fragmentation of adsorbed CHCHC into CHC and CH adspecies on Si-terminated t-MoSi<sub>2</sub>(112) | rev-vdW-DF2 (remark: not checked against measurements; the surface itself rearranges) | reaction energy for separately adsorbed reactants and products 0.05 eV
reaction step from MoO<sub>2</sub>F<sub>2</sub>* and Si(CH<sub>3</sub>)<sub>3</sub>* to MoO<sub>2</sub>F* and SiF(CH<sub>3</sub>)<sub>3</sub>* on the Mo(110) facet | RPBE//rev-vdW-DF2 (remark: this method puts whole depositions too far uphill) | reaction energy for separately adsorbed reactants and products -0.21 eV
the reaction CCHCHCHCHCC* + O* → CCHCHCCHCC* + OH* on Ru(10-15) | rev-vdW-DF2 (remark: not checked against measurements) | reaction energy for separately adsorbed reactants and products 0.01 eV
the reaction Ir(acac)(CO)2* + O* → Ir(CH3C(O)CC(CH3)O)(CO)2* + OH* on Ir(111), acac: acetylacetonate | rev-vdW-DF2 (remark: this method puts whole depositions too far uphill) | reaction energy for separately adsorbed reactants and products 0.04 eV
amorphous SiO<sub>2</sub> surface with an OH density of 4.1 nm⁻², reaction O-H* + MoCl5 → O-MoCl4* + HCl at a full inhibitor layer of butylphosphonic acid (bound by BuPO3H2 + OH* → PC4H10O3* + H2O; 3.4 per nm²), less one molecule per cell,, A = 1.45 nm² per cell | rev-vdW-DF2//r²SCAN+rVV10 (remark: not checked against measurements; one patch of a glass that a learned potential made; the separated products may be too high; the slab has a lower form) | ΔE<sub>r</sub> for non-interacting reactants going to non-interacting products -0.40 eV